First-principles data

With HSE06 on r2SCAN geometries, we obtain for the silicon recoil atom in Si (space group Fd-3m) (144-atom simulation box at 0 K, one trajectory at recoil energy 14.3 eV, 4 bonded Si neighbours, knock-on along [0.77 -1 0.16] at 43° to the direction towards one of them, Si atom 3.8 Å forward along the recoil axis and 0.7 Å off it) (remark: not checked against measurements) a maximum potential energy along the trajectory relative to the perfect crystal of 12.57 eV.
With DD-RSH-CAM, we obtain for a Ni_{Ga} center in wurtzite GaN (remark: this charge state isn't settled) a d_NN(Ni–N) at q = +1 of 1.92 Å, a magnitude of the Ni displacement from its lattice site for defect charge +1 of 0.00 Å, a d_NN(Ni–N) at q = 0 of 1.93 Å, a magnitude of the Ni displacement from its lattice site for defect charge 0 of 0.01 Å, a d_NN(Ni–N) at q = -1 of 2.02 Å and a magnitude of the Ni displacement from its lattice site for defect charge -1 of 0.05 Å.
With r2SCAN ΔSCF on r2SCAN+rVV10 geometries, we obtain for an S atom (in F3S; bonded to 3 F, and to 2 Ru of the surface) of reacted SF4 (split into F3S (on Ru) and F (on Ru)) on pristine Ru(0001) (surface concentration Γ = 0.99 nm⁻²) (remark: its lab check passed, but had no case like this; other products may be lower) a S 2p3/2 core-level binding energy (CLBE, Fermi-level reference, aligned to one measured peak) of 166.02 eV.
With transition-state theory on HSE06-D3(BJ)//r2SCAN+rVV10, we obtain for the reaction Si2H6(g) → Si2H5* + H* (dissociative adsorption) at the two atoms of one dimer (bare Ge and bare Ge) on clean Si(001)-2×1, with its top two layers of Ge (2.36 nm² cell) (remark: r2SCAN+rVV10 missed its lab check on barriers) a log10 r (r in s⁻¹ per free site), from the gas phase at 1 Torr and 400 °C of 2.4, a log10 r (r in s⁻¹ per free site), from the gas phase at 1 Torr and 600 °C of 2.3, a log10 r (r in s⁻¹ per free site), from the gas phase at 1 Torr and 800 °C of 2.3, a log10 r (r in s⁻¹ per free site), from the gas phase at 1 Torr and 1000 °C of 2.3, a lg(k/s⁻¹), adsorbed state → TS, at 400 °C of 7.8 and a lg(k/s⁻¹), adsorbed state → TS, at 600 °C of 8.7.
With ωB97M-V//ωB97X-D3(BJ), we obtain for the gas-phase reaction WF6 + Si(OH)(CH3)(OSiH3)2 → W(OSi(CH3)(OSiH3)2)F5 + HF (second reactant: a molecular model of a silanol beside a methyl; surface modeled: a low-k organosilicate) (remark: not checked against measurements) an enthalpy of reaction at 298 K of -20.0 kJ mol⁻¹, a ΔG_rxn (100 °C, 1 bar) of -8.2 kJ mol⁻¹, a ΔG_rxn (200 °C, 1 bar) of -4.3 kJ mol⁻¹, a ΔG_rxn (300 °C, 1 bar) of -0.4 kJ mol⁻¹ and a ΔG_rxn (400 °C, 1 bar) of 3.5 kJ mol⁻¹.
Calculations on a N_{i} center in Zr3Al (space group Pm-3m) with RPBE (remark: not checked against measurements) yield a relative formation energy of N (most stable site = 0) under extreme Zr-rich conditions, at which a native defect forms at no energy cost of 0.00 eV, a relative formation energy of N (most stable site = 0) under extreme Al-rich conditions, at which a native defect forms at no energy cost of 0.00 eV and a relative formation energy of N (most stable site = 0) at chemical potentials midway between the two limits of 0.00 eV.
With optB88-vdW//rev-vdW-DF2, we obtain for atomic H adsorbed on Mo(110) precovered with 11.4 H per nm² (1.75 nm² cell) (remark: the same calculation in rev-vdW-DF2 missed its lab check on clean surfaces) an E_f [reference species: H2(g)] of -0.68 eV.
Calculations on a suspended (111)-oriented film, 0.66 nm in thickness, of Rh (space group Fm-3m) (3 atomic layers thick, top surface covered by an ordered fluorine overlayer at 8 atoms nm⁻², T = 300 K, current ∥ [1-21]) with PBEsol on rescaled r2SCAN geometries (remark: not checked against measurements) yield a conductance per unit width in the ballistic limit (Fermi energy shifted by -0.2 eV) of 14.6 G₀/nm, a conductance per unit width in the ballistic limit (Fermi energy shifted by -0.1 eV) of 15.0 G₀/nm, a conductance per unit width in the ballistic limit (Fermi energy shifted by +0.1 eV) of 13.3 G₀/nm and a conductance per unit width in the ballistic limit (Fermi energy shifted by +0.2 eV) of 14.1 G₀/nm.
Calculations on the Σ5 (310)[001] symmetric tilt coincidence-site-lattice boundary in CsCl-type NiAl with Ta occupying the Ni site (one segregated atom for every 0.78 nm² of boundary) with DFT-r2SCAN (remark: not checked against measurements; the host has moments that may be an artifact) yield a Rice-Wang ΔW_sep per solute, no solute migration to a better surface site after cleavage (< 0 embrittling) of 1.36 eV, a ΔW_sep per unit area, no solute redistribution after cleavage of 0.28 J/m^2 and an as-cleaved fracture-surface segregation energy relative to substitutional solute in bulk NiAl (negative = attractive) of -0.87 eV.
Calculations on the reaction SiH4(g) → SiH3* + H* (dissociative adsorption; SiH3 goes to the As atom and H to the Ga atom) at two bonded surface atoms (bare Ga and bare As) on adsorbate-free GaAs(111)A in its (2×2) phase (surface supercell of 1.66 nm²) with HSE06-D3(BJ)//r2SCAN+rVV10 (remark: not checked against measurements) yield a reactant adsorption energy (negative if bound) of -0.33 eV and an energy of reaction, from isolated reactants to product of -0.12 eV.
Calculations on the dissociative attachment process e + RhI3 → I + RhI2⁻ in the gas phase with r2SCAN-D4//ωB97X-D3(BJ) (remark: not checked against measurements; includes a large, rough spin-orbit shift; a ground state's spin is unsure) yield a thermochemical threshold at 0 K of -1.62 eV.
With HSE06-D3//r2SCAN+rVV10, we obtain for N2/a-Al2O3 with 7.2 surface OH groups per nm² (intact molecule, surface coverage 0.90 nm^-2) (remark: not checked against measurements; one small patch, and a learned potential made the glass; the surface is metastable, as it has a lower form) an adsorbate binding energy E_b (more negative = stronger binding) of -0.20 eV.